Computed values

When the reaction Ni(CH2CHCH2)Cp(g) + SiCl4(g) + 3 H2(g) → NiSi(s) + CpH(g) + CH3CHCH2(g) + 4 HCl(g) is calculated with ωB97M-V with measured sublimation enthalpies and rev-vdW-DF2's formation energy of the solid (remark: this method missed its lab check), the enthalpy change of the reaction at 298 K is 0.46 eV. When the reaction Ti(CH3)2Cp2(g) + SiCl4(g) → TiSi(s) + 6 C2H2(g) + 4 HCl(g) is calculated with CCSD(T) with measured sublimation enthalpies and rev-vdW-DF2's formation energy of the solid, the enthalpy change of the reaction at 298 K is 15.17 eV.